DFT results

Crystal  Case  Functional  Remark  Result
surface reaction HCHO_ads → CH2_ads + O_ads on Ru(0001) with 2.9 × 10¹⁴ cm⁻² of preadsorbed CH2CHCH2  surface cell area 1.02 nm²  rev-vdW-DF2  -  C-O distance in the transition state (breaking bond) 2.02 Å; magnitude of the transition state's imaginary frequency (rigid slab) 442 cm-1; net Bader charge on the adsorbate in the transition state -0.93 e; zero-point correction to the forward barrier -0.03 eV
OC(O)CC(O)O(a) → OC(O)CCO(a) + O(a) on the Ir(100) facet  -  rev-vdW-DF2  the saddle has no imaginary mode on a rigid slab  C-O distance in the transition state (breaking bond) 3.32 Å; net Bader charge on the adsorbate in the transition state -1.40 e; zero-point correction to the forward barrier -0.06 eV